Computed values

At the SG4 level, the (010) surface of Ga5NPAs3 (space group Cm) (7.6 Å film) shows a valence band maximum below the vacuum level of 5.05 eV. At the HSE06 level, the tetragonal Pb3SeTe2 (100) surface (space group P4/nmm) (11.3 Å thin film) shows a valence band maximum below the vacuum level of 4.92 eV. At the HSEsol level, a (010) film of BaZnP (about 12 Å thick (on the ordered crystal's own axes), with Cu for the outermost Zn) shows a valence band maximum below the vacuum level of 2.95 eV. According to HSE06, a (100) thin film of BiAlO3 (≈8-Å-thick layer, indices in the ordered crystal's lattice basis) has a valence band maximum below the vacuum level of 6.18 eV. At the HSE06 level, neutral Va_S (site 9 of 9) in a sheet of HfSn4S9Se (30 atoms per supercell) shows a valence band maximum below the vacuum level of 6.00 eV. According to HLE17, an isolated sheet of monoclinic SnPt3S8 (space group P2/m) (layer count 3) has a valence band maximum below the vacuum level of 7.61 eV. At the HSE06 level, the trigonal SrMn2F6 (10-11) surface (space group P-31m) (10.5 Å thin film) shows a valence band maximum below the vacuum level of 6.49 eV. According to HSE06, Cl_S (next to 1 Re and 2 W) in a sheet of TaWReS6 (1 in every 30 substituted) (remark: doubtful) has a valence band maximum below the vacuum level of 5.61 eV. According to HISS+SOC, the (11-20) surface of K6O2Se (space group P-31m) (13.8 Å film) has a valence band maximum below the vacuum level of 3.08 eV. According to HSE06, the (100) surface of SrCaZnP2 (space group Cmc21) (8.2 Å film) has a valence band maximum below the vacuum level of 3.98 eV. According to r²SCAN, the orthorhombic BaNCOI (001) surface (space group Pnma) (17.7 Å thin film) has a valence band maximum below the vacuum level of 5.87 eV. At the LDA level, the (11-20) surface of CaLa2ZrO6 (space group R-3) (6.0 Å film) shows a valence band maximum below the vacuum level of 5.49 eV. At the HSEsol+SOC level, a (11-20) thin film of RaO (approximately 12 Å thick, with Sr on the outermost Ra sites) shows a valence band maximum below the vacuum level of 3.12 eV. According to r2SCAN+rVV10, Pb_Al in a sheet of AlCl3 (1 in every 8 substituted) has a valence band maximum below the vacuum level of 6.95 eV. At the r²SCAN level, the rhombohedral ordered ZnS0.75Te0.25 (11-20) surface (space group R3m) (7.8 Å thin film) shows a valence band maximum below the vacuum level of 5.78 eV. According to r²SCAN, the monoclinic Mg2Nb2O7 (010) surface (space group C2/m) (4.4 Å thin film) has a valence band maximum below the vacuum level of 6.83 eV. According to HSE06, the tetragonal AgIn2PSe2 (100) surface (space group I-4m2) (8.4 Å thin film) has a valence band maximum below the vacuum level of 4.99 eV. At the r²SCAN level, the tetragonal ordered In0.8Ga0.2P0.8As0.2 (100) surface (space group I-4m2) (6.2 Å thin film) shows a valence band maximum below the vacuum level of 5.20 eV. At the LDA level, the rhombohedral CsRbO (11-20) surface (space group R3m) (10.3 Å thin film) shows a valence band maximum below the vacuum level of 2.56 eV. At the r2SCAN+rVV10 level, the orthorhombic YTaN2O (010) surface (space group Pmc21) (10.9 Å thin film) shows a valence band maximum below the vacuum level of 5.14 eV. According to HSEsol, the (010) surface of Ba2HfOS3 (space group Immm) (10.0 Å film) has a valence band maximum below the vacuum level of 5.01 eV. At the mBEEF level, the orthorhombic SrHN (001) surface (space group Cmcm) (8.1 Å thin film) shows a valence band maximum below the vacuum level of 2.88 eV. At the r2SCAN+D3(BJ)-ATM level, the orthorhombic Ag2Se (010) surface (space group Pnma) (9.6 Å thin film) shows a valence band maximum below the vacuum level of 5.56 eV. At the EV93 level, the hexagonal LiBeAs (11-20) surface (space group P63mc) (9.6 Å thin film) shows a valence band maximum below the vacuum level of 3.64 eV.